## Rb3KNa2Bi2 (P3m1)
r²SCAN+rVV10 results
shortest Na–Bi distance: 3.33 Å
shortest K–Na distance: 3.78 Å
shortest Rb–K distance: 3.79 Å
shortest Rb–Bi distance: 3.81 Å
minimum Rb–Rb interatomic distance: 3.82 Å

## YO (R-3m)
r2SCAN results
shortest Y–O distance: 2.19 Å

## Y2Rh3ZnGa4 (P-4m2)
r2SCAN results
shortest Rh–Ga distance: 2.49 Å
shortest Zn–Ga distance: 2.51 Å
shortest Y–Rh distance: 3.06 Å

## Cs3Sr2US6 (C2/m)
r²SCAN+rVV10 results
shortest U–S distance: 2.65 Å
shortest Sr–S distance: 2.99 Å
shortest Cs–S distance: 3.43 Å

## LiLaW2O8 (P-1)
r2SCAN results
shortest W–O distance: 1.75 Å
shortest Li–O distance: 1.94 Å
shortest La–O distance: 2.46 Å

## CdZrBr6 (P-31c)
r²SCAN+rVV10 results
shortest Zr–Br distance: 2.64 Å
shortest Cd–Br distance: 2.77 Å

## La7PdPt4 (Cm)
r2SCAN results
shortest La–Pt distance: 2.91 Å
shortest La–Pd distance: 2.95 Å

## C13H17NO4 (P-1)
r²SCAN+rVV10 results
shortest H–N distance: 1.02 Å
shortest C–H distance: 1.08 Å
shortest C–O distance: 1.22 Å
minimum C–C interatomic distance: 1.39 Å